DFT results

Al2SiO5 (Cmcm) (on the lattice of Al2TiO5) was studied in HISS, where its electron effective mass equals 0.40 electron masses.

C₈H₄N₂S₂ (No. 14) (at 6 GPa) was studied in LDA (remark: doubtful), where its electron effective mass equals 3.73 electron masses.

Ca₃STe₂ (No. 164) was studied in AM05, where its electron effective mass equals 0.37 electron masses.

Within GGA-PBEsol, Pb₂CdBeS₄ (No. 156) is found to have an electron effective mass of 0.92 electron masses.

C₈Br₈O₂Te₂ (No. 2) was studied in LDA, where its electron effective mass equals 8.56 electron masses.

B2 barium oxide was studied in HSE, where its electron effective mass equals 0.45 electron masses. Experimentally, BaO (phase not stated) has an electron mass of 0.86 m_e (500 to 700 K, polaron, Hall mobility).

Within optB86b-vdW, LiLuPdGe (No. 216) is found to have an electron effective mass of 0.31 electron masses.

C4H4N6O5 (P21/c) was studied in r²SCAN+D3(BJ), where its electron effective mass equals 2.11 electron masses.

Ti₂Au₂AlGa (No. 115) was studied in WC (remark: doubtful), where its electron effective mass equals 0.66 electron masses.

NaNbTe₂ (No. 187) was studied in LAK, where its electron effective mass equals 0.55 electron masses.

Within PBEsol+D3(BJ), C₅H₄N₂O₂ (No. 11) (remark: doubtful) is found to have an electron effective mass of 3.19 electron masses.

Within BLYP+D3, C10H12O8 (P-1) (at 1.5 GPa) (remark: doubtful) is found to have an electron effective mass of 5.19 electron masses.